First-principles data

Compound	Case	Functional	Remark	Result
non-crystalline SiCN hydrogenated to 39 at.% H (cell formula Si36N22C28H54)	one CO molecule, at the limiting aperture of a single model cell, centered 1.87 Å from the closest atom of the undeformed glass, with a nearest contact of 2.17 Å from diffusant C to network H	rev-vdW-DF2 on r2SCAN+rVV10 geometries	not checked against measurements; the glass is a bond-switching model; for the intact gas, which may also react with the glass; the gas only turns or shifts at the saddle	permeation barrier (highest point on the lowest-barrier path through the glass, relative to the free gas) 0.44 eV; migration energy Em (deepest site to the peak of the lowest-barrier path across the glass) 0.57 eV
amorphous Si28B24N54C8H10 cell representing SiBCN with 8 at.% H	one HF molecule, at the limiting aperture of a single model cell, centered 2.05 Å from the closest atom of the undeformed glass, with a nearest contact of 2.08 Å from diffusant H to network N	r2SCAN on r2SCAN+rVV10 geometries	not checked against measurements; the glass is a bond-switching model; for the intact gas, which may also react with the glass; the gas reacts beyond the saddle	permeation barrier (highest point on the lowest-barrier path through the glass, relative to the free gas) 0.09 eV; migration energy Em (deepest site to the peak of the lowest-barrier path across the glass) 0.72 eV
SiOₓ (amorphous, x = 1.75, cell formula Si40O70)	one Ar atom	PBE0-D3(BJ) on r2SCAN+rVV10 geometries	not checked against measurements; the glass is a bond-switching model	5-cell median of the bottleneck energy on the easiest permeation path through the glass, relative to the permeant in vacuum 1.28 eV; migration barrier from the lowest-energy site to the highest saddle point on the most favorable path through the glass, median across 5 simulation cells 1.54 eV
normal-density amorphous SiO2 generated by bond switching	one NH3 molecule, at the diffusion-path bottleneck for a single cell, surrounding ring of 8 Si and 8 O, nearest atom of the undisturbed glass 1.9 Å from the centre, closest gas–glass pair N–Si at 2.04 Å	r2SCAN on r2SCAN+rVV10 geometries	not checked against measurements; the glass is a bond-switching model	permeation barrier (highest point on the lowest-barrier path through the glass, relative to the free gas) 0.69 eV; migration energy Em (deepest site to the peak of the lowest-barrier path across the glass) 1.39 eV
OSG (SiCOH) with one methyl group per Si atom (modeled as Si22C22O33H66)	one Xe atom, at the limiting aperture of a single model cell, centered 1.92 Å from the closest atom of the undeformed glass, with a nearest contact of 2.77 Å from diffusant Xe to network H	PBE0-D3(BJ) on r2SCAN+rVV10 geometries	not checked against measurements; the glass is a bond-switching model	permeation barrier (highest point on the lowest-barrier path through the glass, relative to the free gas) 0.92 eV; migration energy Em (deepest site to the peak of the lowest-barrier path across the glass) 1.07 eV
amorphous phase of ZrO2	one He atom, at one cell's limiting aperture, a ring window of 4 Zr and 4 O atoms, centered 1.62 Å from the closest atom of the undeformed glass, nearest contact He–O 1.90 Å	rev-vdW-DF2 on r2SCAN+rVV10 geometries	not checked against measurements; a learned potential made the glass	permeation barrier (highest point on the lowest-barrier path through the glass, relative to the free gas) 1.62 eV; migration energy Em (deepest site to the peak of the lowest-barrier path across the glass) 1.41 eV
Si32P4O74 model of phosphosilicate glass with one phosphorus atom per eight silicon atoms	one He atom, at the bottleneck of one simulation cell, within a ring of 9 Si, 1 P and 10 O, centered 2.21 Å from the nearest atom of the unperturbed glass, shortest contact He···O 2.41 Å	r2SCAN+rVV10	not checked against measurements; the glass is a bond-switching model	permeation barrier (highest point on the lowest-barrier path through the glass, relative to the free gas) 0.17 eV; migration energy Em (deepest site to the peak of the lowest-barrier path across the glass) 0.22 eV; zero-point contribution to the permeation barrier 0.04 eV
a-C:H with 36 at.% H (modeled as C96H54)	one Ar atom, at the diffusion bottleneck of one model cell, within a ring of 27 carbon atoms, centred 1.47 Å from the nearest atom of the undistorted glass, with a closest contact of 2.23 Å between Ar and H	rev-vdW-DF2 on r2SCAN+rVV10 geometries	not checked against measurements; the glass is a bond-switching model	permeation barrier (highest point on the lowest-barrier path through the glass, relative to the free gas) 2.11 eV; migration energy Em (deepest site to the peak of the lowest-barrier path across the glass) 1.76 eV